DFT results

At the r2SCAN+rVV10 level, a shorted capacitor of wurtzite Al0.75Sc0.25N (0001) between Zr(0001) electrodes (8 cation planes thick, ordered alloy with zigzag chains of the rarer cation, hcp Zr strained to fit the film, single domain, at the interface that the polarization points away from) (remark: not checked against measurements; an interface reacted) shows a number of contacts from film N to electrode Zr, normalized by interface area of 50.2 per nm², a shortest distance from a film nitrogen atom to an electrode zirconium atom of 2.22 Å, an average N(film)–Zr(electrode) contact distance of 2.32 Å, a number of contacts from film Al to electrode Zr, normalized by interface area of 25.1 per nm², a shortest distance from a film aluminum atom to an electrode zirconium atom of 2.83 Å and an average Al(film)–Zr(electrode) contact distance of 2.91 Å.

At the rev-vdW-DF2 with HSE06 band edges level, C_{N} in AlN (aluminium nitride) (using elemental reference phases for the atomic chemical potentials) (remark: not checked against measurements) shows an E_form (EF at midgap) of 4.01 eV and a preferred defect charge q with the electron chemical potential at mid-gap of -1 e.